Simulation summary

With DFT (PBEsol), we obtain for C substituting for Si at the Σ9 (221)[1-10] symmetric tilt grain boundary in fluorite CoSi2 (1 solute atom per 1.27 nm²) (remark: not checked against measurements) a solute segregation energy to the energetically preferred site from a substitutional site in bulk CoSi2 (negative if bound) of -1.20 eV.